DFT results

a bilayer of H-MoSeTe (Se-Mo-Te from the bottom) midway between AbA BcB and AbA CaC stacking, sites lettered from the bottom, anions in capitals by HSE06-D3(BJ) on r2SCAN+rVV10 geometries (remark: not checked against measurements; sensitive to the layer spacing, which this method didn't relax) → energy relative to AbA BcB stacking 42.05 meV per unit cell